With DFT (r2SCAN), we obtain for Mn₆C [#63] a crystallographic density D_x of 6.61 g/cm³, an energy relative to the most stable decomposition products of 78 meV per atom, a cohesive energy (E_coh) of 3.83 eV/atom and a DOS(E_F) of 0.48 per eV per atom.

Calculations on Cs2CoPd2Se4 [Fmmm] with hybrid DFT (HSE06) yield a crystallographic density D_x of 5.15 g/cm³.

Calculations on sinhalite (MgAlBO₄) with r2SCAN+rVV10 yield a crystallographic density D_x of 3.48 g/cm³, an energy relative to the most stable decomposition products of -16 meV per atom and a cohesive energy (E_coh) of 6.40 eV/atom. In experiments on it, the density is 3.48 g/cm³ (sinhalite, single crystal, natural gem, some iron).

Calculations on FeSb2 [Pnnm] (no spin) with DFT (r2SCAN) yield a crystallographic density D_x of 8.36 g/cm³ and a cohesive energy (E_coh) of 3.12 eV/atom. In experiments on FeSb2 (marcasite, Pnnm), the density is 8.27 g/cm³ (from X-ray cell).

Calculations on Ba2InOsO6 [Fm-3m] with DFT (r2SCAN) yield a crystallographic density D_x of 8.03 g/cm³, an energy relative to the most stable decomposition products of -49 meV per atom and a cohesive energy (E_coh) of 5.39 eV/atom.

Calculations on Na₂B₂Se₇ [#15] with DFT (r2SCAN) yield a crystallographic density D_x of 3.90 g/cm³, an energy relative to the most stable decomposition products of -13 meV per atom and a cohesive energy (E_coh) of 3.44 eV/atom.

Calculations on Sr₂FeN₂ [#12] with DFT (r2SCAN) yield a crystallographic density D_x of 4.70 g/cm³, an energy relative to the most stable decomposition products of 14 meV per atom and a cohesive energy (E_coh) of 4.30 eV/atom.

With r2SCAN+U, we obtain for Ag2MnF6 [P-3] a crystallographic density D_x of 5.44 g/cm³ and an energy relative to the most stable decomposition products of -16 meV per atom.

With DFT (r2SCAN), we obtain for Cu₃BS₄ [#121] a crystallographic density D_x of 4.37 g/cm³, an energy relative to the most stable decomposition products of -18 meV per atom, a cohesive energy (E_coh) of 4.11 eV/atom and a DOS(E_F) of 0.59 per eV per atom.

Calculations on Sm₄Pt₃Zn [#25] with DFT (r2SCAN) yield a crystallographic density D_x of 11.04 g/cm³, an energy relative to the most stable decomposition products of 1 meV per atom and a DOS(E_F) of 0.63 per eV per atom.

Calculations on Sc₃Cu₂Ga [#164] with DFT (r2SCAN) yield a crystallographic density D_x of 5.22 g/cm³, an energy relative to the most stable decomposition products of 7 meV per atom, a cohesive energy (E_coh) of 4.20 eV/atom and a DOS(E_F) of 0.68 per eV per atom.

Calculations on Li2GeO3 [Cmc21] with DFT (r2SCAN) yield a crystallographic density D_x of 3.53 g/cm³, an energy relative to the most stable decomposition products of 5 meV per atom and a cohesive energy (E_coh) of 4.72 eV/atom. Measurements on it find a density of 3.53 g/cm³ (orthorhombic).

With revTPSS, we obtain for CaIn₃ [#221] a crystallographic density D_x of 6.44 g/cm³ and a DOS(E_F) of 0.41 per eV per atom.

Calculations on Lu₂MnSn₂ [#127] with DFT (r2SCAN) yield a crystallographic density D_x of 8.96 g/cm³, an energy relative to the most stable decomposition products of 59 meV per atom, a cohesive energy (E_coh) of 4.19 eV/atom and a DOS(E_F) of 0.42 per eV per atom.

Calculations on CaCu4In [F-43m] with DFT (r2SCAN) yield a crystallographic density D_x of 7.32 g/cm³, an energy relative to the most stable decomposition products of 22 meV per atom, a cohesive energy (E_coh) of 3.53 eV/atom and a DOS(E_F) of 0.45 per eV per atom.

With DFT (r2SCAN), we obtain for defect chalcopyrite ZnGa₂Te₄ [#82] a crystallographic density D_x of 5.51 g/cm³, an energy relative to the most stable decomposition products of -16 meV per atom and a cohesive energy (E_coh) of 2.79 eV/atom. Measurements on it find a density of 5.67 g/cm³ (defect chalcopyrite, structure assignment uncertain).